DFT results

1. rutile TiO2 (space group P42/mnm), vacancy of O, charge 0, spin 1, about C1 symmetry, nucleus: Ti with 6 O at 2.00 to 2.03 Å, with the most spin: PBEsol on HSE06 geometries (remark: hardly checked against measurements for such a metal; much of the isotropic part may be the PAW potential's error; the orbital term is left out, and may be large) isotropic HFCC of titanium-47 5.89 MHz
2. tetragonal SrTiO3, substitutional copper impurity at the titanium site (Cu_Ti), charge -1, spin 1, about C1 symmetry, nucleus: Ti with 6 O at 1.87 to 2.04 Å, 3.85 Å from the atom with the most spin, mean of 3 alike: r2SCAN on HSE06 geometries (remark: hardly checked against measurements for such a metal; some of the distortion may be the host's own; in a test radical the isotropic part was over 25% off the all-electron value) isotropic HFCC of titanium-47 -5.99 MHz, anisotropic HFCC b(⁴⁷Ti) in A∥ = A_iso + 2b -0.79 MHz
3. 4H-SiC (space group P63mc), interstitial Ti, 4H polytype, charge 0, spin 1, about Cs symmetry, nucleus: Ti with 6 C at 2.13 to 2.36 Å and 6 Si at 2.20 to 2.46 Å, part of the defect and with the most spin: HSE06 (remark: transition-metal guests' couplings missed their lab check; the ground state is unsure; much of the isotropic part may be the PAW potential's error; the orbital term is left out, and may be large) isotropic HFCC of titanium-47 18.4 MHz
4. beta-Si3N4 (space group P6_3/m), hydrogen-titanium pair (H_i–Ti_Si), charge 0, spin 1/2, about Cs symmetry, nucleus: Ti with 5 N at 1.91 to 2.54 Å and 1 H at 2.32 Å, part of the defect and with the most spin: DD-PBE0 on HSE06 geometries (remark: transition-metal guests' couplings missed their lab check; much of the isotropic part may be the PAW potential's error; the orbital term is left out, and may be large) isotropic HFCC of titanium-47 39.9 MHz
5. diamond cubic Si (space group Fd-3m), substitutional titanium (Ti_Si), charge -1, spin 1/2, about D2d symmetry, nucleus: Ti with 4 Si at 2.50 Å, part of the defect and with the most spin: DD-PBE0 on HSE06 geometries (remark: transition-metal guests' couplings missed their lab check; sensitive to the k-mesh; much of the isotropic part may be the PAW potential's error; the orbital term is left out, and may be large) isotropic HFCC of titanium-47 9.85 MHz